{"compound": "orthorhombic perovskite zinc metagermanate", "system": "Zn-site Ag (Ag_Zn), 1 in 8", "method": "HSE06", "remark": "doubtful", "calculated maximum bandgap in the neighbourhood of the Fermi energy [eV]": 1.902}